Calculated properties

* gas-phase reaction SnH3(CF3) → SnH3 + CF3: ωB97M-V//PBE0-D3(BJ) DH_298 (bond dissociation enthalpy) 281.6 kJ mol⁻¹, free energy change ΔG for the reaction at 298 K, 1 bar 233 kJ mol⁻¹, free energy change ΔG for the reaction at 500 K, 1 bar 199 kJ mol⁻¹, free energy change ΔG for the reaction at 700 K, 1 bar 167 kJ mol⁻¹
* gas-phase reaction ZnH(SMe) → ZnH + SMe: PBE0-D3(BJ) (remark: not checked against measurements) DH_298 (bond dissociation enthalpy) 318.5 kJ mol⁻¹, reaction entropy ΔS_r (298 K, 1 bar) 137 J/(mol K)
* gas-phase reaction AlH2Ph → AlH2 + Ph: ωB97M-V//PBE0-D3(BJ) (remark: not checked against measurements) DH_298 (bond dissociation enthalpy) 399.5 kJ mol⁻¹, free energy change ΔG for the reaction at 298 K, 1 bar 351 kJ mol⁻¹, free energy change ΔG for the reaction at 500 K, 1 bar 317 kJ mol⁻¹, free energy change ΔG for the reaction at 700 K, 1 bar 285 kJ mol⁻¹
* gas-phase reaction Pd(PMe3)2 → Pd(PMe3) + PMe3: ωB97M(2)//PBE0-D3(BJ) (remark: not checked against measurements) DH_298 (bond dissociation enthalpy) 167.8 kJ mol⁻¹
* gas-phase reaction GeMe3(NHtBu) → GeMe3 + NHtBu: ωB97M-V//PBE0-D3(BJ) (remark: not checked against measurements) DH_298 (bond dissociation enthalpy) 343.3 kJ mol⁻¹, free energy change ΔG for the reaction at 298 K, 1 bar 286 kJ mol⁻¹, free energy change ΔG for the reaction at 500 K, 1 bar 245 kJ mol⁻¹, free energy change ΔG for the reaction at 700 K, 1 bar 205 kJ mol⁻¹
* gas-phase reaction Hf(iBu)(OMe)3 → Hf(OMe)3 + iBu: r2SCAN-D4//PBE0-D3(BJ) (remark: not checked against measurements) DH_298 (bond dissociation enthalpy) 279.4 kJ mol⁻¹
* gas-phase reaction InH2Et → InH2 + Et: r2SCAN-D4//PBE0-D3(BJ) (remark: not checked against measurements) DH_298 (bond dissociation enthalpy) 218.3 kJ mol⁻¹
* gas-phase reaction Si(NMe2)3(OCH2CF3) → Si(NMe2)3 + OCH2CF3: r2SCAN-D4//PBE0-D3(BJ) (remark: not checked against measurements) DH_298 (bond dissociation enthalpy) 480.7 kJ mol⁻¹
* gas-phase reaction Mo(CO)5(SMe2) → Mo(CO)5 + Me2S: CCSD(T)//PBE0-D3(BJ) DH_298 (bond dissociation enthalpy) 140.1 kJ mol⁻¹
* the gas-phase reaction SiMe3(acac) → SiMe2(acac) + Me, acac: acetylacetonato: ωB97M-V//PBE0-D3(BJ) DH_298 (bond dissociation enthalpy) 184.3 kJ mol⁻¹, free energy change ΔG for the reaction at 298 K, 1 bar 144 kJ mol⁻¹, free energy change ΔG for the reaction at 500 K, 1 bar 114 kJ mol⁻¹, free energy change ΔG for the reaction at 700 K, 1 bar 83 kJ mol⁻¹
* the gas-phase reaction Ga(OtBu) → Ga + OtBu: r2SCAN-D4//PBE0-D3(BJ) (remark: not checked against measurements) DH_298 (bond dissociation enthalpy) 392.1 kJ mol⁻¹
* gas-phase reaction Pb(NEtMe)4 → Pb(NEtMe)3 + NEtMe: ωB97M-V//PBE0-D3(BJ) (remark: not checked against measurements) DH_298 (bond dissociation enthalpy) 115.1 kJ mol⁻¹, free energy change ΔG for the reaction at 298 K, 1 bar 51 kJ mol⁻¹, free energy change ΔG for the reaction at 500 K, 1 bar 6 kJ mol⁻¹, free energy change ΔG for the reaction at 700 K, 1 bar -39 kJ mol⁻¹
* gas-phase reaction Y(acnac)3 → Y(acnac)2 + acnac, acnac: 4-methylamino-3-penten-2-onato: PBE0-D3(BJ) (remark: not checked against measurements; the functionals disagree widely) DH_298 (bond dissociation enthalpy) 454.3 kJ mol⁻¹, reaction entropy ΔS_r (298 K, 1 bar) 218 J/(mol K)
* the gas-phase reaction SbH2F → SbH2 + F: ωB97M-V//PBE0-D3(BJ) DH_298 (bond dissociation enthalpy) 422.2 kJ mol⁻¹, free energy change ΔG for the reaction at 298 K, 1 bar 384 kJ mol⁻¹, free energy change ΔG for the reaction at 500 K, 1 bar 359 kJ mol⁻¹, free energy change ΔG for the reaction at 700 K, 1 bar 332 kJ mol⁻¹
* gas-phase reaction SeH(NMe2) → SeH + NMe2: ωB97M(2)//PBE0-D3(BJ) (remark: not checked against measurements) DH_298 (bond dissociation enthalpy) 210.8 kJ mol⁻¹
* gas-phase reaction Sn(CH2Ph)Cl3 → SnCl3 + CH2Ph: ωB97M-V//PBE0-D3(BJ) DH_298 (bond dissociation enthalpy) 233.2 kJ mol⁻¹, free energy change ΔG for the reaction at 298 K, 1 bar 179 kJ mol⁻¹, free energy change ΔG for the reaction at 500 K, 1 bar 140 kJ mol⁻¹, free energy change ΔG for the reaction at 700 K, 1 bar 99 kJ mol⁻¹
* gas-phase reaction SnMe3Cl → SnMe2Cl + Me: ωB97M-V//PBE0-D3(BJ) in PySCF DH_298 (bond dissociation enthalpy) 290.6 kJ mol⁻¹
* gas-phase reaction BiCl2(NEt2) → BiCl2 + NEt2: ωB97M-V//PBE0-D3(BJ) (remark: not checked against measurements) DH_298 (bond dissociation enthalpy) 180.8 kJ mol⁻¹, free energy change ΔG for the reaction at 298 K, 1 bar 124 kJ mol⁻¹, free energy change ΔG for the reaction at 500 K, 1 bar 85 kJ mol⁻¹, free energy change ΔG for the reaction at 700 K, 1 bar 46 kJ mol⁻¹
* the gas-phase reaction Mg(OAc)2 → Mg(OAc) + OAc: r2SCAN-D4//PBE0-D3(BJ) (remark: not checked against measurements) DH_298 (bond dissociation enthalpy) 501.7 kJ mol⁻¹
* gas-phase reaction InH2(OH) → InH2 + OH: PBE0-D3(BJ) (remark: not checked against measurements) DH_298 (bond dissociation enthalpy) 373.2 kJ mol⁻¹, reaction entropy ΔS_r (298 K, 1 bar) 142 J/(mol K)
* gas-phase reaction Ru(CO)4(PEt3) → Ru(CO)4 + PEt3: ωB97M-V//PBE0-D3(BJ) (remark: this method missed its lab check) DH_298 (bond dissociation enthalpy) 194.1 kJ mol⁻¹, free energy change ΔG for the reaction at 298 K, 1 bar 137 kJ mol⁻¹, free energy change ΔG for the reaction at 500 K, 1 bar 96 kJ mol⁻¹, free energy change ΔG for the reaction at 700 K, 1 bar 56 kJ mol⁻¹
* gas-phase reaction SnHCl3 → SnHCl2 + Cl: PBE0-D3(BJ) DH_298 (bond dissociation enthalpy) 360.1 kJ mol⁻¹, reaction entropy ΔS_r (298 K, 1 bar) 144 J/(mol K)
* the gas-phase reaction TaCl(NH2)4 → Ta(NH2)4 + Cl: r2SCAN-D4//PBE0-D3(BJ) DH_298 (bond dissociation enthalpy) 442.6 kJ mol⁻¹
* gas-phase reaction GeMe2 → GeMe + Me: ωB97M(2)//PBE0-D3(BJ) (remark: a structure keeps a stray imaginary mode) DH_298 (bond dissociation enthalpy) 271.7 kJ mol⁻¹